DFT results

According to DFT-r2SCAN, CaLa2Au6 in P6/mmm has an average Bader volume per Ca atom of 14.2 Å³, an average Bader volume per La atom of 21.4 Å³ and an average Bader volume per Au atom of 26.3 Å³.
According to DFT-r2SCAN, LaRuPN in P4/nmm has an average Bader volume per La atom of 20.2 Å³, an average Bader volume per Ru atom of 16.0 Å³, an average Bader volume per P atom of 11.6 Å³ and an average Bader volume per N atom of 16.0 Å³.
According to DFT-r2SCAN, NiCu3Ga2 in C2/m has an average Bader volume per Ni atom of 12.5 Å³, an average Bader volume per Cu atom of 11.9 Å³ and an average Bader volume per Ga atom of 12.8 Å³.
According to DFT-r2SCAN, HfNbGa in P4/nmm has an average Bader volume per Hf atom of 16.5 Å³, an average Bader volume per Nb atom of 17.2 Å³ and an average Bader volume per Ga atom of 21.7 Å³.